formula & case & functional & remark & result \\
\hline
a shorted capacitor of wurtzite Al0.67Sc0.33N (0001) between Mo(110) electrodes & 8 cation planes thick, ordered alloy with zigzag chains of the rarer cation, bcc Mo strained to fit the film, single domain, with Y in place of all the outermost cations at its top interface, at the top electrode & LDA on r²SCAN+rVV10 geometries & the same calculation in r2SCAN+rVV10 missed its lab check; an interface reacted; carriers spilled into the film in r2SCAN+rVV10, so barriers and fields reflect a pinned band edge, not the interface; includes any change in the interface's bonding & change in the electron barrier on polarization switching (pointing away from the electrode minus toward it) -1.80 eV \\
short-circuited Mo(110)/Hf0.5Zr0.5O2(001)/Mo(110) capacitor with a polar Pca2_1 film & 8 cation planes thick, ordered alloy, bcc Mo strained to fit the film, single domain, polarization counted from cubic fluorite, with In in place of all the outermost cations and 1/2 O removed for each outermost cation at its top interface, at the bottom electrode & PBEsol with a finer k-mesh on r²SCAN+rVV10 geometries & the same calculation in r2SCAN+rVV10 missed its lab check; an interface reacted; includes any change in the interface's bonding & change in the electron barrier on polarization switching (pointing away from the electrode minus toward it) 0.30 eV \\
short-circuited Rh(111)/Hf0.5Zr0.5O2(111)/Rh(111) capacitor with the film in the ferroelectric Pca2_1 phase & 6 cation planes thick, ordered alloy, fcc Rh strained to fit the film, abrupt single-domain model, polarization counted from cubic fluorite, with 1/2 O removed and 1/2 F added for each outermost cation at its top interface, at the bottom electrode & RPBE on r²SCAN+rVV10 geometries & the same calculation in r2SCAN+rVV10 missed its lab check; includes any change in the interface's bonding & change in the electron barrier on polarization switching (pointing away from the electrode minus toward it) -0.13 eV \\
wurtzite Al0.67Sc0.33N(0001) capacitor with short-circuited W(110) electrodes & 8 cation planes thick, ordered alloy with zigzag chains of the rarer cation, bcc W strained to fit the film, abrupt single-domain model, with 1 N added for each outermost cation at its top interface, at the bottom electrode & RPBE on r²SCAN+rVV10 geometries & the same calculation in r2SCAN+rVV10 missed its lab check; an electrode reconstructed; includes any change in the interface's bonding & change in the electron barrier on polarization switching (pointing away from the electrode minus toward it) -0.28 eV \\
short-circuited Ru(0001)/ZrO2(111)/Ru(0001) capacitor with a polar Pca2_1 film & abrupt-interface single-domain slab with 10 cation planes, film lattice imposed in plane on hcp Ru, zero of polarization at cubic fluorite & PBEsol with a finer k-mesh on r²SCAN+rVV10 geometries & the same calculation in r2SCAN+rVV10 missed its lab check; includes any change in the interface's bonding & change in the electron barrier on polarization switching (pointing away from the electrode minus toward it) -0.22 eV \\
shorted TiC/PbZr0.5Ti0.5O3/TiC ferroelectric capacitor (tetragonal P4mm film, all layers (001)-oriented) & 16 cation planes thick, ending in (Zr,Ti)O2 below and PbO above, ordered alloy, rock-salt TiC strained to fit the film, abrupt single-domain model, at the top electrode & RPBE on r²SCAN+rVV10 geometries & the same calculation in r2SCAN+rVV10 missed its lab check; the electrode is strained by up to 7.7%; carriers spilled into the film in r2SCAN+rVV10, so barriers and fields reflect a pinned band edge, not the interface; includes any change in the interface's bonding & change in the electron barrier on polarization switching (pointing away from the electrode minus toward it) 1.58 eV \\
tetragonal (P4mm) PbTiO3(001) sandwiched between short-circuited Rh(001) electrodes & 16 cation planes thick, ending in TiO2 below and PbO above, fcc Rh strained to fit the film, abrupt single-domain model, at the top electrode & spin-polarized r²SCAN+rVV10 on geometries relaxed without spin & the same calculation in r2SCAN+rVV10 missed its lab check; carriers spilled into the film in r2SCAN+rVV10, so barriers and fields reflect a pinned band edge, not the interface; includes any change in the interface's bonding & change in the electron barrier on polarization switching (pointing away from the electrode minus toward it) 0.02 eV \\
a shorted capacitor of polar (Pca21) Hf0.5Zr0.5O2 (001) between Ir(001) electrodes & 8 cation planes thick, ordered alloy, fcc Ir strained to fit the film, abrupt single-domain model, polarization counted from cubic fluorite & RPBE on r²SCAN+rVV10 geometries & the same calculation in r2SCAN+rVV10 missed its lab check; the electrode is strained by up to 7.4%; an electrode reconstructed; includes any change in the interface's bonding & change in the electron barrier on polarization switching (pointing away from the electrode minus toward it) -0.80 eV \\
wurtzite Ga0.67Sc0.33N(0001) film sandwiched between C-terminated TiC(111) electrodes under short-circuit conditions & 8-cation-layer film, minority cations ordered in zigzag chains, rocksalt TiC electrodes strained to the film lattice, monodomain & PBEsol with a finer k-mesh on r²SCAN+rVV10 geometries & the same calculation in r2SCAN+rVV10 missed its lab check; the electrode is strained by up to 6.3%; an electrode reconstructed; an interface reacted; includes any change in the interface's bonding & change in the electron barrier on polarization switching (pointing away from the electrode minus toward it) -0.13 eV \\
tetragonal (P4mm) PbTiO3(001) sandwiched between short-circuited Cu(001) electrodes & N = 17 cation planes, TiO2-ended film, epitaxially strained fcc Cu electrodes, abrupt interfaces, one polar domain & spin-polarized r²SCAN+rVV10 on geometries relaxed without spin & the same calculation in r2SCAN+rVV10 missed its lab check; the electrode is strained by up to 8.7%; carriers spilled into the film in r2SCAN+rVV10, so barriers and fields reflect a pinned band edge, not the interface; includes any change in the interface's bonding & change in the electron barrier on polarization switching (pointing away from the electrode minus toward it) 1.00 eV \\
short-circuited Mo(110)/HfO2(001)/Mo(110) capacitor with a polar Pca2_1 film & 8 cation planes thick, bcc Mo strained to fit the film, abrupt single-domain model, polarization counted from cubic fluorite, with 1/2 O removed and 1/2 N added for each outermost cation at its top interface, at the top electrode & PBEsol on r²SCAN+rVV10 geometries & the same calculation in r2SCAN+rVV10 missed its lab check; includes any change in the interface's bonding & change in the electron barrier on polarization switching (pointing away from the electrode minus toward it) 0.49 eV \\
wurtzite Al0.67Sc0.33N(0001) film sandwiched between Ti-terminated TiN(111) electrodes under short-circuit conditions & 8 cation planes thick, ordered alloy with zigzag chains of the rarer cation, rock-salt TiN strained to fit the film, abrupt single-domain model, with 1/3 H added for each outermost cation at its top interface, at the top electrode & PBEsol with a finer k-mesh on r²SCAN+rVV10 geometries & the same calculation in r2SCAN+rVV10 missed its lab check; the electrode is strained by up to 5.6%; includes any change in the interface's bonding & change in the electron barrier on polarization switching (pointing away from the electrode minus toward it) -0.67 eV \\
shorted capacitor of polar (Pca21) Hf0.5Zr0.5O2 (001) on Ti-ended TiN(111) and under Pd(111) & 8 cation planes thick, ordered alloy, rock-salt TiN and fcc Pd strained to fit the film, abrupt single-domain model, polarization counted from cubic fluorite, at the top electrode & TASK on r²SCAN+rVV10 geometries & the same calculation in r2SCAN+rVV10 missed its lab check; the top electrode is strained by up to 5.4%; includes any change in the interface's bonding & change in the electron barrier on polarization switching (pointing away from the electrode minus toward it) -1.40 eV \\
polar Pca2_1 Hf0.5Zr0.5O2(001) slab between the Ta faces of two TaN(111) electrodes shorted together & 8 cation planes thick, ordered alloy, rock-salt TaN strained to fit the film, abrupt single-domain model, polarization counted from cubic fluorite, with 1/2 F added for each outermost cation at its top interface, at the bottom electrode & LDA on r²SCAN+rVV10 geometries & the same calculation in r2SCAN+rVV10 missed its lab check; an electrode reconstructed; includes any change in the interface's bonding & change in the electron barrier on polarization switching (pointing away from the electrode minus toward it) -0.72 eV \\
a shorted capacitor of wurtzite Al0.86B0.14N (0001) between WSi2(110) electrodes & 8 cation planes thick, ordered alloy with zigzag chains of the rarer cation, tetragonal WSi2 strained to fit the film, single domain & PBEsol on r²SCAN+rVV10 geometries & the same calculation in r2SCAN+rVV10 missed its lab check; an interface reacted; includes any change in the interface's bonding & change in the electron barrier on polarization switching (pointing away from the electrode minus toward it) 0.45 eV \\
a shorted capacitor of polar (Pca21) Hf0.5Zr0.5O2 (001) between N-ended NbN(111) electrodes & 8 cation planes thick, ordered alloy, rock-salt NbN strained to fit the film, abrupt single-domain model, polarization counted from cubic fluorite & PBEsol on r²SCAN+rVV10 geometries & the same calculation in r2SCAN+rVV10 missed its lab check; an electrode reconstructed; includes any change in the interface's bonding & change in the electron barrier on polarization switching (pointing away from the electrode minus toward it) -1.65 eV \\
short-circuited capacitor of orthorhombic Pca2_1 Hf0.5Zr0.5O2(001) with TaC(001) electrodes & 8-cation-layer ordered-alloy film, NaCl-type TaC coherently strained to it, single domain, atomically abrupt interfaces, cubic fluorite as the polarization reference & TASK on r²SCAN+rVV10 geometries & the same calculation in r2SCAN+rVV10 missed its lab check; the electrode is strained by up to 5.3%; includes any change in the interface's bonding & change in the electron barrier on polarization switching (pointing away from the electrode minus toward it) 1.62 eV \\
polar Pca2_1 Hf0.5Zr0.5O2(001) slab between the O faces of two IrO2(100) electrodes shorted together & 8 cation planes thick, ordered alloy, rutile IrO2 strained to fit the film, abrupt single-domain model, polarization counted from cubic fluorite, with 1/2 O removed for each outermost cation at its top interface, at the top electrode & r²SCAN+rVV10 & this method missed its lab check; an electrode reconstructed; includes any change in the interface's bonding & change in the electron barrier on polarization switching (pointing away from the electrode minus toward it) 0.63 eV; effective screening length 0.079 Å \\
a shorted capacitor of polar (Pca21) Hf0.5Zr0.5O2 (111) between Pt(111) electrodes & 6 cation planes thick, ordered alloy, fcc Pt strained to fit the film, abrupt single-domain model, polarization counted from cubic fluorite, with 1 O added for each outermost cation at its top interface, at the bottom electrode & PBEsol with a finer k-mesh on r²SCAN+rVV10 geometries & the same calculation in r2SCAN+rVV10 missed its lab check; an electrode reconstructed; includes any change in the interface's bonding & change in the electron barrier on polarization switching (pointing away from the electrode minus toward it) 0.17 eV \\
short-circuited W(110)/ZrO2(001)/W(110) capacitor with a polar Pca2_1 film & 8 cation planes thick, bcc W strained to fit the film, abrupt single-domain model, polarization counted from cubic fluorite, with 1/2 O added for each outermost cation at its top interface, at the top electrode & TASK on r²SCAN+rVV10 geometries & the same calculation in r2SCAN+rVV10 missed its lab check; includes any change in the interface's bonding & change in the electron barrier on polarization switching (pointing away from the electrode minus toward it) 0.27 eV \\
short-circuited Cu(110)/Hf0.5Zr0.5O2(001)/Cu(110) capacitor with a polar Pca2_1 film & 8 cation planes in the ordered alloy film, lattice mismatch taken up by straining the fcc copper, sharp-interface monodomain model, polarization relative to the cubic fluorite parent & PBEsol on r²SCAN+rVV10 geometries & the same calculation in r2SCAN+rVV10 missed its lab check; includes any change in the interface's bonding & change in the electron barrier on polarization switching (pointing away from the electrode minus toward it) -0.43 eV \\
polar Pca2_1 Hf0.5Zr0.5O2(001) slab between the Ti faces of two TiN(111) electrodes shorted together & 8 cation planes thick, ordered alloy, rock-salt TiN strained to fit the film, abrupt single-domain model, polarization counted from cubic fluorite, with 1/2 O removed for each outermost cation at its top interface, at the top electrode & r²SCAN+rVV10 & this method missed its lab check; includes any change in the interface's bonding & change in the electron barrier on polarization switching (pointing away from the electrode minus toward it) 0.65 eV; effective screening length 0.061 Å \\
NiAl(001)/PbZr0.5Ti0.5O3(001)/NiAl(001) capacitor (P4mm film, Ni-terminated electrodes) under short-circuit boundary conditions & 17 cation planes thick, ending in (Zr,Ti)O2, ordered alloy, CsCl-type NiAl strained to fit the film, abrupt single-domain model & PBEsol with a finer k-mesh on r²SCAN+rVV10 geometries & the same calculation in r2SCAN+rVV10 missed its lab check; carriers spilled into the film in r2SCAN+rVV10, so barriers and fields reflect a pinned band edge, not the interface; includes any change in the interface's bonding & change in the electron barrier on polarization switching (pointing away from the electrode minus toward it) 1.26 eV \\
polar Pca2_1 ZrO2(001) slab between the Ti faces of two TiN(111) electrodes shorted together & 8 cation planes thick, rock-salt TiN strained to fit the film, abrupt single-domain model, polarization counted from cubic fluorite, with 1/2 F added for each outermost cation at its top interface, at the bottom electrode & LDA on r²SCAN+rVV10 geometries & the same calculation in r2SCAN+rVV10 missed its lab check; a band edge is near the Fermi level in r2SCAN+rVV10, so carriers may spill into the film; electrons in the film probably pin an interface's barrier; includes any change in the interface's bonding & change in the electron barrier on polarization switching (pointing away from the electrode minus toward it) 0.45 eV \\